Si(100)-(2×1), with one H on each dimer atom, band of the bend of CH bonded to two C and Hf (the 5th highest in wavenumber of 6 such; 2 modes per cell) at the reacting site after the step Si-H* + HfCp(NMe2)3 → Si-Hf(C5H5)(NMe2)2* + HNMe2, 1.2 nm² cell; DFT (PBEsol) (remark: not checked against measurements; the product may have lower forms); IIR per cell (E ⊥ surface) 0.3 km/mol
hydroxylated m-HfO2(-111) surface (OH coverage: 2.3 nm⁻² terminal, 2.3 nm⁻² bridging), band of the O-H stretch of weakly hydrogen-bonded OH bonded to two Hf (one mode per cell) at the reacting site after the step OH* + aniline → NHPh* + H2O, 1.3 nm² supercell; rev-vdW-DF2 (remark: not checked against measurements; the product may have lower forms); IIR per cell (E ⊥ surface) 30 km/mol
β-Si3N4(0001) (NH2: 6.0 nm⁻², NH: 6.0 nm⁻²), band of the scissor of NH2 bonded to Hf and Si (mixed with the scissor of NH2 bonded to Hf; 4 modes per cell) at the reacting site after the step N-HfCl3* + NH3 → N-HfCl2(NH2)* + HCl (earlier: HfCl4 binds at N-H and loses Cl as HCl), 1.5 nm² supercell; DFT (PBEsol) (remark: not checked against measurements; the product may have lower forms; rough, from few k-points); IR band intensity per simulation cell (sum over both field directions parallel to the surface) 31 km/mol
NH2-terminated α-cristobalite SiO2(101) (4.9 NH2/nm²), band of the rock of CH2 bonded to C and N (mixed with the rock of CH3 bonded to C; rock of CH3 bonded to N; the higher in wavenumber of 2 such; one mode per cell) at the reacting site after the step N-H* + Hf(NEtMe)4 → N-Hf(NEtMe)3* + HNEtMe, 1.6 nm² supercell; DFT (PBEsol) (remark: not checked against measurements; one of several forms of this termination; the product may have lower forms); IIR per cell (E ⊥ surface) 3.5 km/mol
clean Si0.25Ge0.75(001)-2×1, band of the Si-H stretch of SiH3 bonded to Si (the higher in wavenumber of 2 such; one mode per cell) at the reacting site after the step Si2H6(g) → Si2H5* + H* (at the two atoms of one dimer (bare Si and bare Si)), 2.5 nm² supercell; r²SCAN+rVV10 (remark: not checked against measurements; this method's intensities are noisy on Si and Ge, and weak ones by twofold or more; the product may have lower forms); IIR per cell (E ⊥ surface) 6.0 km/mol
(0001)-oriented α-Al2O3 with a hydroxylated surface (15.3 bridging OH sites/nm²), band of the bend of CH bonded to two C and Hf (the 7th highest in wavenumber of 8 such; one mode per cell) at the reacting site after the step O-H* + Hf(MeCp)2Me(OMe) → O-Hf(MeCp)2(OMe)* + CH4, 1.4 nm² supercell; rev-vdW-DF2 (remark: not checked against measurements; the product may have lower forms); IIR per cell (E ⊥ surface) 9.1 km/mol
2×1-reconstructed (100) face of germanium with one hydrogen atom chemisorbed on every dimer atom, band of the skeletal bend at Ge bonded to three Ge and N (mixed with the torsion of CH3 bonded to N; motion of the slab's own bonds; one mode per cell) at the reacting site after the step Ge-H* + SiMe3(NMe2) → Ge-NMe2* + SiHMe3, 1.3 nm² supercell; DFT (PBEsol) (remark: not checked against measurements; the product may have lower forms; rough, from few k-points); IR band intensity per simulation cell (sum over both field directions parallel to the surface) 31 km/mol